Computed values

Q: What does PET-OMAD-S (machine-learned potential) give for a ZnHg2Te3(11-20) slab (P3m1, No. 156) (9.0 Å slab)?
A: The surface energy is 0.17 J/m².

Task: estimate the DFT-PBEsol result for Pb substituting for Bi in La5Cu2Bi (I4/mcm) (1 in 4).
Answer: substitution energy 0.65 eV

Task: estimate the GAM result for neutral H in an interstitial position (H_i) in BiCu3O4 (Pm-3n, No. 223) (supercell of 32 atoms).
Answer: density of states within about 0.4 eV of the Fermi level 0.392 states/eV per atom

Task: estimate the DFT-PBEsol result for Pb2NaLiBrCl5 (P1, No. 1).
Answer: mean electron effective mass 1.03 electron masses

Task: estimate the PET-OMAD-S+D3(BJ) (machine-learned potential) result for Bi2IBr5 (P1, No. 1).
Answer: shear modulus (Hill average) 7.13 GPa, Young's modulus (Hill average) 18.33 GPa, highest zone-centre vibration of the computed cell 165.5 cm⁻¹, energy of mixing from BiBr3 and BiI3 in the R-3 structure 1.534 meV/atom and Poisson's ratio (Hill average) 0.284

Task: estimate the vdW-DF3-opt2 result for a Sc3Se(001) slab (Cmcm, No. 63) (16.9 Å slab).
Answer: work function 3.41 eV

Q: What does PBEsol+DMFT give for Cs2NbI6 (Fm-3m)?
A: The largest lasting moment of a d shell in the paramagnet is 0.990 μB and the largest instantaneous moment of a d shell is 1.748 μB.

Q: What does r2SCAN+D3(BJ) give for a neutral missing S atom (v_S) (site 4 of 4) in Ti3S4Se2 (P3m1, No. 156) (36-atom cell, μi = μi(pure element))?
A: The formation energy is 3.19 eV.

Q: What does HSEsol give for a freestanding sheet of FeNbS5 (P2_1/m, No. 11) (2-layer slab) (remark: doubtful: the cells may be in different spin or electronic states, so their differences needn't come from the stated change)?
A: The largest spin moment on one atom is 2.379 μB.

Q: What does HISS give for Ba6O5F (C2/m)?
A: The density of states within about 0.4 eV of the Fermi level is 0.171 states/eV per atom.

Q: What does DFT-HSE06 give for GaScY6N8 (P2/m, No. 10)?
A: The theoretical widest gap near the Fermi level is 1.304 eV and the theoretical gap between filled and empty levels is 1.304 eV.

Q: What does HSE06+D3(BJ) give for SbTe (P-3m1, No. 164)?
A: The theoretical gap between filled and empty levels is 0.096 eV.

Q: What does optPBE-vdW give for Ir2Hf2La (I4/mmm, No. 139)?
A: The density of states within about 0.4 eV of the Fermi level is 0.807 states/eV per atom.

Task: estimate the HISS result for a Zn2Ca3Ge4(010) slab (C2/m, No. 12) (4.2 Å slab).
Answer: density of states within about 0.2 eV of the Fermi level 0.243 states/eV per atom

Task: estimate the DFT (LDA) result for Ta on the Zr site (Ta_Zr) in PdZrSi (Pnma, No. 62) (sublattice concentration 1/8) (remark: doubtful: it includes the strain energy of another functional's geometry).
Answer: substitution energy 1.25 eV

Q: What does DFT-r2SCAN give for In4Co3FeTi8 (P1, No. 1)?
A: The volume is 16.7 Å³ per atom.

Task: estimate the DFT-PBEsol result for neutral Li in an interstitial position (Li_i) in AlSc5N6 (Cmmm, No. 65) (24-atom cell, μi = μi(pure element)).
Answer: formation energy 2.55 eV

Task: estimate the HSE12s result for a freestanding sheet of LaFAt2 (R3m, No. 160) (4-layer slab).
Answer: theoretical band gap 3.10 eV

Q: What does PET-OMat-S (machine-learned potential) give for Y2LaB6 (R-3m, No. 166)?
A: The transverse speed of sound in a polycrystal is 4.282 km/s and the elastic Debye temperature is 601.8 K.

Task: estimate the DFT-r2SCAN result for ε1-Cu3Ge (Pmmn, No. 59).
Answer: density of states within about 0.4 eV of the Fermi level 0.250 states/eV per atom

Q: What does PBE0 give for Sr substituting for Ba in BaV3O8 (P21/m) (1 in 4) (remark: doubtful)?
A: The theoretical widest gap near the Fermi level is 3.553 eV.

Q: What does DFT (LDA) give for a SnPdS(010) slab (Pca2_1, No. 29) (18.3 Å slab) (remark: doubtful: it includes the strain energy of another functional's geometry)?
A: The surface energy is 1.13 J/m².

Task: estimate the DFT-r2SCAN result for Se on the Pb site (Se_Pb) in galena (PbS) (sublattice concentration 1/16).
Answer: substitution energy 3.01 eV

Q: What does PET-MAD-S 1.6 (machine-learned potential) give for a neutral Te vacancy (site 2 of 4) in Ge3Sb2Se2Te4 (Cm) (33-atom cell, from the pure elements) (remark: doubtful: it includes the strain energy of another functional's geometry)?
A: The formation energy is 1.09 eV.